DFT results

formula & system & method & remark & mean Ge ECoN & mean distance from Ge to its bonded neighbours [angstrom] & average net Bader charge per Ge atom [e] & mean bond-vector change far from the dopant atoms [angstrom] \\
\hline
a free-standing (101) film of 6 cation layers cut from anatase (I41/amd) TiO2 & 2×1 cell, bare, doped with 1 Ge for Ti per 39 Å² cell, dopants in the middle layers & r2SCAN+rVV10 & not checked against measurements & 6.0 & 1.891 & 2.57 & 0.01 \\